Relaxed structures from a DFT study of S on C's site next to interstitial F in SiC (P63mc)

They can include metastable forms and reference structures, such as a clean host or a free molecule. Learned potentials proposed many of the starting structures, and made any amorphous part.

A periodic cell (C199FSSi200, net moment 1 μB), relaxed in DD-r2SCAN (15.1% exact exchange):
401
Lattice="15.3472 0 0 -7.6736 13.2911 0 0 0 20.0951" pbc="T T T"
Si 6.139 0 -0.001
Si 9.208 0 -0.001
Si 7.673 2.659 -0.002
Si 6.14 5.318 -0.002
Si 9.207 5.318 -0.002
Si 4.605 7.975 -0.001
Si 7.673 7.975 0
Si 10.741 7.975 -0.001
Si -3.07 10.632 -0.001
Si 0 10.633 0
Si 3.07 10.632 -0.001
Si 6.139 10.631 -0.002
Si 9.208 10.631 -0.002
C 6.139 0 1.881
C 9.207 0 1.881
C 1.537 2.658 1.874
C 4.609 2.66 1.874
C 7.673 2.659 1.881
C 10.738 2.66 1.874
C 13.809 2.658 1.874
C 0 5.321 1.868
C 3.073 5.319 1.874
C 6.14 5.317 1.882
C 9.207 5.317 1.882
C 12.273 5.319 1.874
C -4.606 7.975 1.882
C -1.537 7.976 1.879
C 1.536 7.976 1.879
C 4.605 7.975 1.882
C 7.673 7.975 1.883
C -6.139 10.631 1.88
C -3.07 10.632 1.881
C 0 10.633 1.882
C 3.069 10.632 1.881
C 6.139 10.631 1.88
C -4.602 13.287 1.872
C 4.601 13.287 1.872
C 7.673 13.288 1.876
Si 0 1.77 2.499
Si 3.078 1.767 2.491
Si 6.14 1.772 2.507
Si 9.206 1.772 2.507
Si 12.269 1.767 2.491
Si -1.537 4.436 2.49
Si 1.536 4.436 2.49
Si 4.605 4.43 2.506
Si 7.673 4.431 2.51
Si 10.741 4.43 2.506
Si -3.071 7.09 2.507
Si 0 7.093 2.5
Si 3.07 7.09 2.507
Si 6.139 7.089 2.512
Si 9.208 7.089 2.512
Si -4.604 9.747 2.511
Si -1.535 9.748 2.509
Si 1.535 9.748 2.509
Si 4.604 9.747 2.511
Si 7.673 9.747 2.511
Si -6.136 12.403 2.504
Si -3.069 12.404 2.508
Si 0 12.405 2.509
Si 3.068 12.404 2.508
Si 6.136 12.403 2.504
C 0 1.773 4.385
C 3.089 1.762 4.37
C 6.143 1.77 4.396
C 9.204 1.77 4.396
C 12.258 1.762 4.37
C -1.538 4.442 4.371
C 1.538 4.442 4.371
C 4.606 4.429 4.397
C 7.673 4.43 4.4
C 10.741 4.429 4.397
C -3.071 7.091 4.397
C 0 7.099 4.387
C 3.07 7.091 4.397
C 6.138 7.089 4.402
C 9.208 7.089 4.402
C -4.603 9.746 4.4
C -1.535 9.748 4.398
C 1.534 9.748 4.398
C 4.603 9.746 4.4
C 7.673 9.747 4.402
C -6.133 12.402 4.388
C -3.067 12.403 4.397
C 0 12.405 4.397
C 3.066 12.403 4.397
C 6.132 12.402 4.388
Si 1.566 2.661 4.956
Si 4.611 2.654 5.013
Si 7.673 2.657 5.019
Si 10.736 2.654 5.013
Si 13.781 2.661 4.956
Si -3.072 5.32 5.011
Si 0 5.329 4.985
Si 3.072 5.32 5.011
Si 6.139 5.317 5.021
Si 9.207 5.317 5.021
Si -4.604 7.976 5.023
Si -1.536 7.978 5.018
Si 1.535 7.978 5.018
Si 4.604 7.976 5.023
Si 7.673 7.976 5.023
Si -6.137 10.633 5.021
Si -3.068 10.633 5.021
Si 0 10.634 5.018
Si 3.068 10.633 5.021
Si 6.136 10.633 5.021
Si -4.601 13.288 5.018
Si -1.534 13.289 5.02
Si 1.533 13.289 5.02
Si 4.601 13.288 5.018
Si 7.673 13.277 5.005
C 1.622 2.686 6.803
C 13.725 2.686 6.803
C 4.622 2.654 6.901
C 7.673 2.656 6.904
C 10.725 2.654 6.901
C 0 5.321 6.875
C 3.079 5.327 6.9
C 6.14 5.317 6.906
C 9.207 5.317 6.906
C 12.268 5.327 6.9
C -4.603 7.976 6.908
C -1.533 7.976 6.902
C 1.533 7.976 6.902
C 4.603 7.976 6.908
C 7.673 7.974 6.907
C -6.132 10.623 6.906
C -3.067 10.631 6.905
C 0 10.635 6.9
C 3.066 10.631 6.905
C 6.132 10.623 6.906
C 7.673 13.232 6.863
C -4.6 13.289 6.902
C -1.532 13.29 6.905
C 1.532 13.29 6.905
C 4.599 13.289 6.902
Si 0 3.497 7.296
Si 1.523 0.896 7.525
Si 4.605 0.88 7.532
Si 7.673 0.884 7.533
Si 10.742 0.88 7.532
Si 13.824 0.896 7.525
Si 6.146 3.543 7.53
Si 9.2 3.543 7.53
Si 3.097 3.553 7.501
Si 12.25 3.553 7.501
Si -1.539 6.205 7.523
Si 1.539 6.205 7.523
Si 4.608 6.208 7.534
Si 7.673 6.204 7.534
Si 10.739 6.208 7.534
Si -3.068 8.862 7.54
Si 0 8.867 7.532
Si 3.067 8.862 7.54
Si 6.136 8.859 7.535
Si 9.211 8.859 7.535
Si -4.601 11.52 7.533
Si -1.534 11.518 7.534
Si 1.533 11.518 7.534
Si 4.601 11.52 7.533
Si 7.673 11.502 7.52
F 0 1.867 8.211
C 4.62 0.88 9.43
C 7.673 0.886 9.427
C 10.727 0.88 9.43
C 3.105 3.543 9.416
C 6.15 3.547 9.424
C 9.196 3.547 9.424
C 12.241 3.543 9.416
C -1.585 6.239 9.41
C 1.584 6.239 9.41
C 4.61 6.203 9.426
C 7.673 6.204 9.425
C 10.737 6.203 9.426
C -3.07 8.869 9.43
C 0 8.884 9.417
C 3.07 8.869 9.43
C 6.138 8.858 9.426
C 9.208 8.858 9.426
C -4.594 11.502 9.428
C -1.534 11.521 9.427
C 1.534 11.521 9.427
C 4.593 11.502 9.428
C 7.673 11.511 9.421
C 1.607 0.824 9.466
C 13.74 0.824 9.466
S 0 3.724 9.53
Si 4.641 2.65 10.048
Si 7.673 2.656 10.048
Si 10.706 2.65 10.048
Si 6.142 5.32 10.047
Si 9.204 5.32 10.047
Si -4.601 7.978 10.048
Si 4.601 7.978 10.048
Si 7.673 7.975 10.046
Si -6.137 10.628 10.045
Si -3.065 10.627 10.049
Si 0 10.641 10.048
Si 3.064 10.627 10.049
Si 6.136 10.628 10.045
Si 1.752 2.534 10.142
Si 13.595 2.534 10.142
Si 3.081 5.324 10.051
Si 12.266 5.324 10.051
Si -1.525 7.999 10.066
Si 1.524 7.999 10.066
Si -4.555 13.247 10.075
Si 4.554 13.247 10.075
Si -1.526 13.287 10.05
Si 1.525 13.287 10.05
Si 7.673 13.269 10.064
Si 0 5.8 10.245
C 6.142 -0.001 11.937
C 9.204 -0.001 11.937
C 4.611 2.656 11.936
C 7.673 2.658 11.933
C 10.736 2.656 11.936
C -3.07 5.318 11.934
C 3.069 5.318 11.934
C 6.139 5.316 11.932
C 9.207 5.316 11.932
C 4.607 7.975 11.932
C 7.673 7.974 11.931
C 10.74 7.975 11.932
C -6.138 10.632 11.932
C -3.069 10.636 11.936
C 0 10.634 11.937
C 3.068 10.636 11.936
C 6.137 10.632 11.932
C 7.673 13.284 11.943
C 1.557 2.647 11.97
C 13.789 2.647 11.97
C 0 5.329 12.023
C -1.553 7.993 11.951
C 1.552 7.993 11.951
C -4.587 13.28 11.956
C 4.586 13.28 11.956
Si 0 1.759 12.573
Si 3.098 1.754 12.594
Si 6.145 1.769 12.566
Si 9.202 1.769 12.566
Si 12.249 1.754 12.594
Si -1.543 4.437 12.584
Si 1.543 4.437 12.584
Si 4.608 4.431 12.563
Si 7.673 4.43 12.561
Si 10.739 4.431 12.563
Si -3.073 7.099 12.568
Si 0 7.128 12.567
Si 3.073 7.099 12.568
Si 6.139 7.09 12.559
Si 9.207 7.09 12.559
Si -4.601 9.746 12.561
Si 4.601 9.746 12.561
Si 7.673 9.746 12.56
Si -1.54 9.754 12.572
Si 1.54 9.754 12.572
Si -6.132 12.397 12.569
Si -3.058 12.398 12.576
Si 0 12.403 12.566
Si 3.058 12.398 12.576
Si 6.132 12.397 12.569
C 6.139 7.089 14.45
C 9.208 7.089 14.45
C 0 1.773 14.455
C 3.076 1.768 14.469
C 6.14 1.771 14.455
C 9.206 1.771 14.455
C 12.27 1.768 14.469
C -1.54 4.43 14.464
C 1.539 4.43 14.464
C 4.605 4.429 14.452
C 7.673 4.43 14.451
C 10.741 4.429 14.452
C -3.07 7.088 14.457
C 0 7.104 14.466
C 3.07 7.088 14.457
C -4.603 9.747 14.452
C 4.603 9.747 14.452
C 7.673 9.747 14.45
C -1.534 9.752 14.46
C 1.534 9.752 14.46
C -6.137 12.404 14.457
C -3.065 12.403 14.462
C 0 12.406 14.456
C 3.064 12.403 14.462
C 6.137 12.404 14.457
Si 6.141 -0.001 15.078
Si 9.205 -0.001 15.078
Si 1.537 2.659 15.08
Si 4.61 2.66 15.08
Si 7.673 2.659 15.074
Si 10.737 2.66 15.08
Si 13.81 2.659 15.08
Si 0 5.327 15.073
Si 3.073 5.318 15.078
Si 6.14 5.318 15.071
Si 9.207 5.318 15.071
Si 12.273 5.318 15.078
Si -4.605 7.975 15.073
Si -1.535 7.979 15.079
Si 1.534 7.979 15.079
Si 4.604 7.975 15.073
Si 7.673 7.974 15.071
Si -6.139 10.63 15.073
Si -3.068 10.631 15.078
Si 0 10.635 15.079
Si 3.068 10.631 15.078
Si 6.138 10.63 15.073
Si -4.6 13.285 15.081
Si 4.6 13.285 15.081
Si 7.673 13.288 15.076
C 0 0 16.956
C 6.14 0 16.959
C 9.207 0 16.959
C -1.535 2.657 16.958
C 1.535 2.657 16.958
C 4.606 2.659 16.959
C 7.673 2.659 16.956
C 10.741 2.659 16.959
C 0 5.318 16.956
C 3.071 5.317 16.959
C 6.139 5.317 16.954
C 9.207 5.317 16.954
C 12.275 5.317 16.959
C -4.606 7.975 16.956
C -1.537 7.977 16.961
C 1.537 7.977 16.961
C 4.605 7.975 16.956
C 7.673 7.975 16.954
C -6.139 10.632 16.956
C -3.07 10.632 16.96
C 0 10.634 16.961
C 3.07 10.632 16.96
C 6.139 10.632 16.956
C -4.604 13.289 16.96
C 4.603 13.289 16.96
Si 1.535 0.885 17.585
Si 4.605 0.886 17.586
Si 7.673 0.887 17.587
Si 10.741 0.886 17.586
Si 13.812 0.885 17.585
Si 0 3.546 17.583
Si 3.071 3.545 17.585
Si 6.14 3.546 17.585
Si 9.206 3.546 17.585
Si 12.276 3.545 17.585
Si -1.536 6.205 17.584
Si 1.535 6.205 17.584
Si 4.606 6.204 17.584
Si 7.673 6.204 17.583
Si 10.741 6.204 17.584
Si -3.071 8.861 17.587
Si 0 8.861 17.586
Si 3.071 8.861 17.587
Si 6.139 8.86 17.584
Si 9.207 8.86 17.584
Si -4.605 11.516 17.586
Si -1.535 11.519 17.587
Si 1.535 11.519 17.587
Si 4.604 11.516 17.586
Si 7.673 11.517 17.584
C 1.535 0.885 19.471
C 4.605 0.886 19.472
C 7.673 0.887 19.474
C 10.742 0.886 19.472
C 13.812 0.885 19.471
C 0 3.545 19.47
C 3.07 3.545 19.471
C 6.14 3.546 19.472
C 9.206 3.546 19.472
C 12.276 3.545 19.471
C -1.537 6.204 19.47
C 1.536 6.204 19.47
C 4.606 6.204 19.472
C 7.673 6.204 19.472
C 10.74 6.204 19.472
C -3.072 8.861 19.474
C 0 8.861 19.474
C 3.071 8.861 19.474
C 6.14 8.86 19.473
C 9.207 8.86 19.473
C -4.605 11.517 19.472
C -1.535 11.519 19.475
C 1.535 11.519 19.475
C 4.604 11.517 19.472
C 7.673 11.518 19.471
Si -1.536 2.658 20.088
Si 1.535 2.658 20.088
Si 4.606 2.659 20.089
Si 10.74 2.659 20.089
Si 0 5.319 20.085
Si 3.072 5.318 20.089
Si 12.275 5.318 20.089
Si -1.536 7.976 20.092
Si 1.536 7.976 20.092
Si -7.674 13.289 20.091
Si -4.604 13.289 20.089
Si 4.603 13.289 20.089

A periodic cell (C199FSSi200, charge -1), relaxed in DD-r2SCAN (15.1% exact exchange):
401
Lattice="15.3472 0 0 -7.6736 13.2911 0 0 0 20.0951" pbc="T T T"
Si 6.138 0 -0.001
Si 9.208 0 -0.001
Si 7.673 2.66 -0.002
Si 6.139 5.318 -0.001
Si 9.207 5.318 -0.001
Si -4.606 7.975 -0.001
Si 4.605 7.975 -0.001
Si 7.673 7.975 0
Si -3.071 10.632 0
Si -0.001 10.633 -0.001
Si 3.07 10.632 0
Si 6.139 10.631 -0.001
Si 9.207 10.631 -0.001
C 6.139 0 1.88
C 9.208 0 1.88
C 1.537 2.658 1.874
C 4.608 2.659 1.874
C 7.673 2.659 1.881
C 10.738 2.659 1.874
C 13.809 2.658 1.874
C -0.001 5.321 1.868
C 3.073 5.319 1.874
C 6.14 5.318 1.882
C 9.207 5.318 1.882
C 12.273 5.319 1.874
C -1.537 7.976 1.878
C 1.536 7.976 1.878
C 4.605 7.975 1.882
C 7.673 7.975 1.884
C 10.741 7.975 1.882
C -3.07 10.632 1.882
C -0.001 10.633 1.882
C 3.069 10.632 1.882
C 6.138 10.63 1.88
C 9.208 10.63 1.88
C -4.602 13.287 1.872
C 4.601 13.287 1.872
C 7.673 13.288 1.877
Si -0.001 1.77 2.501
Si 3.077 1.767 2.494
Si 6.14 1.772 2.508
Si 9.206 1.772 2.508
Si 12.269 1.767 2.494
Si -1.537 4.436 2.492
Si 1.536 4.436 2.492
Si 4.605 4.43 2.506
Si 7.673 4.431 2.512
Si 10.741 4.43 2.506
Si -3.071 7.09 2.509
Si -0.001 7.093 2.502
Si 3.07 7.09 2.509
Si 6.138 7.089 2.513
Si 9.208 7.089 2.513
Si -4.604 9.746 2.513
Si -1.536 9.747 2.511
Si 1.535 9.747 2.511
Si 4.603 9.746 2.513
Si 7.673 9.747 2.513
Si -6.136 12.403 2.506
Si -3.069 12.403 2.51
Si -0.001 12.406 2.51
Si 3.068 12.403 2.51
Si 6.135 12.403 2.506
C -0.001 1.772 4.387
C 3.087 1.762 4.372
C 6.142 1.77 4.396
C 9.204 1.77 4.396
C 12.259 1.762 4.372
C -1.538 4.442 4.371
C 1.537 4.442 4.371
C 4.606 4.428 4.395
C 7.673 4.43 4.4
C 10.74 4.428 4.395
C -3.071 7.091 4.397
C -0.001 7.098 4.387
C 3.07 7.091 4.397
C 6.138 7.089 4.403
C 9.208 7.089 4.403
C -4.603 9.746 4.401
C -1.535 9.748 4.397
C 1.534 9.748 4.397
C 4.602 9.746 4.401
C 7.673 9.747 4.402
C -6.132 12.401 4.389
C -3.067 12.402 4.398
C -0.001 12.407 4.395
C 3.066 12.402 4.398
C 6.131 12.401 4.389
Si 1.564 2.662 4.963
Si 4.61 2.654 5.015
Si 7.673 2.657 5.021
Si 10.736 2.654 5.015
Si 13.782 2.662 4.963
Si -0.001 5.328 4.993
Si 3.072 5.319 5.012
Si 6.138 5.316 5.023
Si 9.208 5.316 5.023
Si 12.274 5.319 5.012
Si -4.603 7.976 5.027
Si -1.535 7.978 5.022
Si 1.534 7.978 5.022
Si 4.602 7.976 5.027
Si 7.673 7.975 5.026
Si -6.136 10.632 5.024
Si -3.068 10.632 5.025
Si -0.001 10.636 5.018
Si 3.067 10.632 5.025
Si 6.135 10.632 5.024
Si -4.601 13.288 5.021
Si -1.534 13.289 5.022
Si 1.533 13.289 5.022
Si 4.6 13.288 5.021
Si 7.673 13.276 5.007
C 1.621 2.688 6.807
C 13.725 2.688 6.808
C 6.141 -0.001 6.905
C 9.205 -0.001 6.905
C 4.622 2.654 6.901
C 7.673 2.656 6.904
C 10.725 2.654 6.901
C -0.001 5.321 6.876
C 3.08 5.325 6.894
C 6.14 5.316 6.906
C 9.206 5.316 6.906
C 12.266 5.325 6.894
C -4.601 7.975 6.909
C -1.532 7.976 6.901
C 1.531 7.976 6.901
C 4.6 7.975 6.909
C 7.673 7.974 6.909
C -6.131 10.622 6.907
C -3.066 10.63 6.907
C -0.001 10.639 6.894
C 3.065 10.63 6.907
C 6.13 10.622 6.907
C 7.673 13.226 6.861
C -4.601 13.289 6.903
C 4.599 13.288 6.903
Si 0 3.502 7.323
Si 1.52 0.896 7.529
Si 4.604 0.88 7.534
Si 7.673 0.884 7.535
Si 10.742 0.88 7.534
Si 13.827 0.896 7.529
Si 6.145 3.543 7.533
Si 9.201 3.543 7.533
Si 3.095 3.555 7.505
Si 12.251 3.555 7.505
Si -1.541 6.202 7.53
Si 1.54 6.202 7.53
Si 4.605 6.207 7.536
Si 7.673 6.203 7.536
Si 10.741 6.207 7.536
Si -0.001 8.871 7.534
Si 6.133 8.857 7.539
Si 9.213 8.857 7.539
Si -4.6 11.518 7.536
Si -1.533 11.518 7.536
Si 1.532 11.518 7.536
Si 4.599 11.518 7.536
Si 7.673 11.499 7.522
Si -3.062 8.86 7.552
Si 3.061 8.86 7.552
F 0 1.853 8.201
C 4.62 0.881 9.431
C 7.673 0.887 9.428
C 10.727 0.881 9.431
C 3.104 3.539 9.417
C 6.149 3.547 9.425
C 9.197 3.547 9.425
C 12.242 3.539 9.417
C -1.599 6.227 9.398
C 1.598 6.227 9.398
C 4.61 6.202 9.426
C 7.673 6.202 9.426
C 10.736 6.202 9.426
C -3.058 8.864 9.437
C 0 8.909 9.405
C 3.057 8.864 9.437
C 6.136 8.856 9.428
C 9.21 8.856 9.428
C -4.593 11.5 9.429
C -1.536 11.525 9.427
C 1.535 11.525 9.427
C 4.592 11.5 9.429
C 7.673 11.508 9.421
C 1.606 0.82 9.466
C 13.74 0.82 9.466
S 0 3.745 9.549
Si 4.635 2.651 10.049
Si 7.673 2.657 10.048
Si 10.712 2.651 10.049
Si 3.075 5.324 10.048
Si 6.14 5.321 10.048
Si 9.206 5.321 10.048
Si 12.271 5.324 10.048
Si -4.591 7.979 10.048
Si 4.59 7.979 10.048
Si 7.673 7.974 10.047
Si -6.135 10.626 10.045
Si -3.061 10.62 10.05
Si -0.001 10.644 10.046
Si 3.06 10.62 10.05
Si 6.134 10.626 10.045
Si 1.735 2.538 10.137
Si 13.611 2.538 10.137
Si -1.479 7.974 10.091
Si 1.478 7.974 10.09
Si -4.556 13.247 10.076
Si 4.555 13.247 10.076
Si -1.527 13.287 10.051
Si 1.526 13.287 10.051
Si 7.673 13.269 10.063
Si -0.001 5.93 10.295
C 6.142 0.001 11.939
C 9.204 0.001 11.938
C 4.612 2.656 11.937
C 7.673 2.659 11.934
C 10.735 2.656 11.937
C -3.068 5.319 11.935
C 3.067 5.319 11.935
C 6.139 5.315 11.933
C 9.207 5.315 11.933
C 4.609 7.974 11.934
C 7.673 7.974 11.932
C 10.737 7.974 11.934
C -6.138 10.631 11.933
C -3.07 10.642 11.938
C -0.001 10.636 11.939
C 3.069 10.642 11.937
C 6.137 10.631 11.933
C 7.673 13.283 11.944
C 1.56 2.643 11.97
C 13.786 2.643 11.97
C 0 5.302 12.034
C -1.575 8.011 11.97
C 1.574 8.011 11.97
C -4.587 13.28 11.957
C 4.586 13.28 11.957
Si -0.001 7.131 12.499
Si 0 1.764 12.569
Si 3.096 1.755 12.589
Si 6.144 1.77 12.565
Si 9.202 1.77 12.565
Si 12.25 1.755 12.589
Si -1.536 4.433 12.582
Si 1.535 4.433 12.582
Si 4.604 4.432 12.561
Si 7.673 4.431 12.56
Si 10.742 4.432 12.561
Si -3.074 7.103 12.57
Si 3.073 7.103 12.57
Si 6.139 7.09 12.556
Si 9.207 7.09 12.556
Si -4.598 9.745 12.56
Si 4.597 9.745 12.56
Si 7.673 9.746 12.558
Si -1.546 9.756 12.576
Si 1.545 9.756 12.576
Si -6.133 12.398 12.567
Si -3.059 12.399 12.574
Si -0.001 12.403 12.565
Si 3.058 12.399 12.574
Si 6.132 12.398 12.567
C -0.001 7.106 14.447
C 6.139 7.089 14.45
C 9.207 7.089 14.45
C -0.001 1.773 14.455
C 3.076 1.768 14.468
C 6.14 1.772 14.455
C 9.206 1.772 14.455
C 12.27 1.768 14.468
C -1.543 4.429 14.466
C 1.542 4.429 14.466
C 4.606 4.429 14.453
C 7.673 4.431 14.451
C 10.741 4.429 14.453
C -3.072 7.087 14.46
C 3.071 7.087 14.46
C -4.603 9.747 14.453
C 4.602 9.747 14.453
C 7.673 9.747 14.451
C -1.534 9.756 14.465
C 1.533 9.756 14.465
C -6.138 12.404 14.457
C -3.065 12.404 14.463
C -0.001 12.408 14.457
C 3.064 12.404 14.463
C 6.137 12.404 14.457
Si 6.141 0 15.077
Si 9.205 0 15.077
Si 1.537 2.661 15.077
Si 4.609 2.66 15.077
Si 7.673 2.659 15.073
Si 10.737 2.66 15.077
Si 13.809 2.661 15.077
Si -0.001 5.334 15.06
Si 3.072 5.318 15.077
Si 6.139 5.318 15.069
Si 9.207 5.318 15.069
Si 12.274 5.318 15.077
Si -4.603 7.974 15.072
Si -1.527 7.976 15.068
Si 1.526 7.976 15.068
Si 4.602 7.974 15.072
Si 7.673 7.974 15.069
Si -6.138 10.63 15.072
Si -3.067 10.632 15.078
Si -0.001 10.637 15.08
Si 3.066 10.632 15.078
Si 6.137 10.63 15.072
Si -7.674 13.289 15.074
Si -4.6 13.286 15.079
Si 4.599 13.286 15.079
C -0.001 0 16.956
C 6.139 0.001 16.96
C 9.207 0.001 16.96
C 1.535 2.657 16.959
C 4.606 2.659 16.959
C 7.673 2.659 16.957
C 10.741 2.659 16.959
C 13.811 2.657 16.959
C -0.001 5.319 16.953
C 3.072 5.317 16.961
C 6.139 5.318 16.955
C 9.207 5.318 16.955
C 12.275 5.317 16.961
C -4.606 7.976 16.957
C -1.537 7.977 16.958
C 1.536 7.977 16.958
C 4.605 7.976 16.957
C 7.673 7.975 16.955
C -6.14 10.632 16.956
C -3.071 10.633 16.961
C -0.001 10.636 16.964
C 3.07 10.633 16.961
C 6.139 10.632 16.956
C -4.604 13.289 16.961
C 4.603 13.289 16.961
Si 1.534 0.886 17.584
Si 4.605 0.886 17.585
Si 7.673 0.887 17.586
Si 10.741 0.886 17.585
Si 13.812 0.886 17.584
Si -0.001 3.548 17.58
Si 3.07 3.546 17.584
Si 6.14 3.547 17.584
Si 9.206 3.547 17.584
Si 12.277 3.546 17.584
Si -1.535 6.205 17.58
Si 1.534 6.205 17.58
Si 4.605 6.204 17.584
Si 7.673 6.204 17.582
Si 10.741 6.204 17.584
Si -3.07 8.86 17.584
Si -0.001 8.861 17.584
Si 3.069 8.86 17.584
Si 6.139 8.86 17.583
Si 9.207 8.86 17.583
Si -4.605 11.517 17.586
Si -1.536 11.519 17.587
Si 1.534 11.519 17.587
Si 4.604 11.517 17.586
Si 7.673 11.518 17.583
C 1.534 0.885 19.471
C 4.604 0.886 19.472
C 7.673 0.887 19.475
C 10.742 0.886 19.472
C 13.812 0.885 19.471
C -0.001 3.545 19.469
C 3.07 3.545 19.471
C 6.14 3.546 19.472
C 9.206 3.546 19.472
C 12.276 3.545 19.471
C -1.537 6.204 19.469
C 1.536 6.204 19.469
C 4.606 6.204 19.472
C 7.673 6.204 19.473
C 10.74 6.204 19.472
C -3.072 8.861 19.474
C -0.001 8.861 19.474
C 3.071 8.861 19.474
C 6.139 8.86 19.473
C 9.207 8.86 19.473
C -4.606 11.517 19.473
C -1.536 11.519 19.476
C 1.535 11.519 19.476
C 4.605 11.517 19.473
C 7.673 11.518 19.472
Si -1.535 2.658 20.088
Si 1.534 2.658 20.088
Si 4.606 2.66 20.089
Si 10.741 2.66 20.089
Si -3.072 5.319 20.088
Si -0.001 5.319 20.085
Si 3.071 5.319 20.088
Si -1.536 7.975 20.091
Si 1.535 7.975 20.091
Si -7.674 13.29 20.092
Si -4.604 13.289 20.089
Si 4.603 13.289 20.089
